{"formula": "GaN(10-10) facet whose top Ga atoms each carry one OH and whose top N atoms each carry one H", "case": "etch step *Ga + *OH + HCl(g) + H2O(g) → *Ga-Cl + H2O(g) + H2O(g) (HCl turning OH into H2O, with H2O as the proton's relay), supercell cross-section 0.99 nm²", "xc": "transition-state theory on RPBE//r²SCAN+rVV10", "remark": "not checked against measurements; the products lie above the transition state", "log10 of the rate constant of crossing the barrier in s⁻¹ (from an intermediate, 25 °C)": 7.4}
{"formula": "C", "sg": "Fd-3m", "case": "interstitial Fe, charge +1, 1 unpaired electron", "xc": "HSE06 (partly with r²SCAN force constants) + T-matrix", "remark": "not checked against measurements; leaves out scattering by the defect's spin or reorientation; from a small supercell, whose images affect the defect strongly", "ν_res for phonon scattering [THz]": 5.5}
{"formula": "Ir(111), with a quarter layer of O in fcc hollows (2×2)", "case": "C atom (in C5MoO5; bonded to O and Mo; C-O 1.13 Å, C-Mo 2.08 Å) of reacted Mo(CO)6 (split into C5MoO5 (on Ir and O) and CO (on Ir)), coverage 0.98 per nm²", "xc": "PBEsol ΔSCF on r²SCAN+rVV10 geometries", "remark": "its lab check passed, but had no case like this; other products may be lower", "C 1s binding energy (referenced to the Fermi level, calibrated to one measured line) [eV]": 285.93}
{"formula": "polar orthorhombic (Pca21) Hf0.5Zr0.5O2 with Gd on 6.25% of the cation sites and compensating vacancies on 1.56% of the O sites", "case": "(001) film at 0% biaxial strain, one quasi-random Hf15Zr15Gd2O63 cell, single domain, axis 1 the long one and 3 along the polarization as counted from fluorite", "xc": "DFT-LDA", "remark": "not checked against measurements", "d33,f (clamped film, out-of-plane) [pm/V]": -4.35}
{"formula": "diamond cubic silicon", "sg": "Fd-3m", "case": "B at a substitutional site adjacent to Zn at a substitutional site (BSi–ZnSi), net magnetization 1 μB (q = 0), 0 μB (q = -1)", "xc": "hybrid DFT (HSE06)", "remark": "the spin is unsure; such values missed their lab check", "effective vibrational energy ħΩ of the charge 0 state along the 0/-1 configuration coordinate [meV]": 24, "Franck–Condon relaxation energy in charge state -1 after a vertical transition from charge state 0 [eV]": 0.14, "Huang–Rhys factor on the q = -1 potential energy surface, starting from the q = 0 structure": 5.1, "effective vibrational energy ħΩ of the charge -1 state along the 0/-1 configuration coordinate [meV]": 28, "emission FWHM at 0 K for electron capture in charge state 0 [eV]": 0.15}
{"formula": "cluster of 5 Cu atoms on a single layer of 1T-PtSe2", "case": "energetically preferred flat adsorption geometry", "xc": "r²SCAN+rVV10", "remark": "the flat form isn't level", "shortest Cu-Cu distance in the cluster [Å]": 2.31, "distance to the nearest surface Se atom [Å]": 2.31, "sum of the Bader charges of the cluster atoms [e]": 0.62, "Hirshfeld net spin population N↑ − N↓ of the cluster [Bohr magnetons]": 0.0, "metal–support adhesion energy of the whole cluster, with the free cluster held in its adsorbed shape (positive if bound) [eV]": 4.15}
{"formula": "β-Si3N4", "sg": "P63/m", "case": "Ta on Si's site, net spin 0 μB at charge +1 and 1 μB at charge 0", "xc": "DD-r²SCAN", "remark": "such values missed their lab check", "Franck–Condon relaxation energy in charge state +1 after a vertical transition from charge state 0 [eV]": 0.79, "Huang–Rhys factor on the q = +1 potential energy surface, starting from the q = 0 structure": 16, "effective vibrational energy ħΩ of the charge +1 state along the +1/0 configuration coordinate [meV]": 40, "Franck–Condon relaxation energy in charge state 0 after a vertical transition from charge state +1 [eV]": 0.76, "Huang–Rhys factor on the q = 0 potential energy surface, starting from the q = +1 structure": 16, "effective vibrational energy ħΩ of the charge 0 state along the +1/0 configuration coordinate [meV]": 39}
{"formula": "O-doped monolayer MoS2, O substituting for S at 2.9 nm⁻²", "case": "reaction S(surface) + 1/2 O2(g) → O(surface) + 1/2 S2(g), 1.40 nm^2 surface supercell", "xc": "r²SCAN+rVV10", "remark": "not checked against measurements", "average reaction energy from zero to this coverage [eV]": -0.50}
{"formula": "one added water molecule (whole or as two hydroxyls) in amorphous Ga-Zn oxide (Ga:Zn = 1:2)", "case": "at a site beside a void where it rests at charge 0 as two hydroxyls, with O bonded to Ga at 1.87 Å, Zn at 1.98 Å, and O bonded to Zn at 1.95 Å, Zn at 2.03 Å, Zn at 2.05 Å, Fermi level at the conduction band minimum, against water vapour", "xc": "HISS", "remark": "a learned potential made the glass; not checked against measurements, and a related check on crystals missed; without dispersion; one site in one model; includes a lasting rearrangement of the glass", "E^f (q = 0) [eV]": -1.91}
{"formula": "gas-phase unimolecular decomposition of the NiCl2(OH2) cation to NiCl(OH2) + Cl⁺", "xc": "ωB97M-V//ωB97X-D3(BJ)", "remark": "not checked against measurements; the double hybrid and the other functionals disagree; spin-contaminated", "reaction energy for dissociation at 0 K [eV]": 6.21}
{"formula": "sublimation Al2(NEt2)2(tBu)2Cl2(s) → Al2(NEt2)2(tBu)2Cl2(g)", "case": "molecular crystal, SG P-1, 1 f.u./primitive cell, hypothetical structure modeled on the Ga analog", "xc": "r²SCAN-D4//rev-vdW-DF2", "remark": "the same calculation in rev-vdW-DF2 missed its lab check on differences between like compounds", "magnitude of the static lattice energy (vibrations neglected) [kJ mol⁻¹]": 120.5, "molar enthalpy of sublimation at T = 298 K [kJ mol⁻¹]": 117.7, "D4 London dispersion contribution to the sublimation energy (no vibrations) [kJ mol⁻¹]": 78.3}
{"formula": "gas-phase dipolar dissociation e⁻ + Sn(GeH3)Cl3 → SnCl3⁻ + GeH3⁺ + e⁻", "xc": "ωB97M-V//ωB97X-D3(BJ)", "remark": "not checked against measurements", "0 K thermochemical limit for the reaction [eV]": 6.43}